According to HSE06, PdCuSb2 (space group P-3m1) has an electronic DOS in a window of about ±0.2 eV centered on the Fermi energy of 0.323 states/eV per atom.
According to HISS, Ti2Rh (space group I4/mmm) (-1.2% biaxial strain in the (001) plane) (remark: doubtful: the average over energy may be far from the value at the Fermi level itself, and can even change the other way) has an electronic DOS in a window of about ±0.2 eV centered on the Fermi energy of 0.329 states/eV per atom.
At the rMS-RPBEl level, Sc3Cu2Zn (space group P4/mmm, #123) (+1% axial strain in the [110] direction) shows an electronic DOS in a window of about ±0.2 eV centered on the Fermi energy of 0.662 states/eV per atom, a strain-induced change in total energy of 0.436 meV atom⁻¹ and a σ (uniaxial, tension positive) of 1.091 GPa.
At the r2SCAN level, FeB-type HfSi (under 2.5 GPa pressure) shows an electronic DOS in a window of about ±0.2 eV centered on the Fermi energy of 0.202 states/eV per atom.
According to MS-PBEl, L12 Ni3Ge (space group Pm-3m, #221) (remark: doubtful: the average over energy may be far from the value at the Fermi level itself, and can even change the other way) has an electronic DOS in a window of about ±0.2 eV centered on the Fermi energy of 0.594 states/eV per atom.
When unstrained Pd (Fm-3m) is measured, the plasma energy is 5.67 eV (from infrared Drude fit, optical). At the WC level, Pd (-1.6% (110) biaxial strain) shows an electronic DOS in a window of about ±0.2 eV centered on the Fermi energy of 2.196 states/eV per atom, an average electron speed at the Fermi level of 2.985 10⁵ m/s, an intraband plasma frequency ωp (isotropic average) of 7.446 eV and a ρ × λ (directional average) of 4.138 10⁻¹⁶ Ω m².
At the rMGGAC level, AgIBr6 (space group Fm-3m) shows an electronic DOS in a window of about ±0.2 eV centered on the Fermi energy of 0.109 states/eV per atom.
According to PBEsol, HfSTe (space group P-6m2) has an electronic DOS in a window of about ±0.2 eV centered on the Fermi energy of 0.454 states/eV per atom.
According to vdW-DF3-opt2, ZrNbSe4 (space group P2/m, #10) has an electronic DOS in a window of about ±0.2 eV centered on the Fermi energy of 0.452 states/eV per atom.
According to SCAN+rVV10, SnCdSeTe (space group Pmc2_1, #26) has an electronic DOS in a window of about ±0.2 eV centered on the Fermi energy of 0.156 states/eV per atom.
At the LDA level, Ni3AuSn2 (space group P-3m1) shows an electronic DOS in a window of about ±0.2 eV centered on the Fermi energy of 0.415 states/eV per atom.
At the PBEsol level, Ag2In2SnSb (space group P-4m2) shows an electronic DOS in a window of about ±0.2 eV centered on the Fermi energy of 0.379 states/eV per atom, a shear modulus (VRH average) of 5.26 GPa, a Young's modulus (Voigt–Reuss–Hill average) of 15.36 GPa, a C11 of 73.06 GPa, a C12 of 68.24 GPa and a C13 of 53.86 GPa.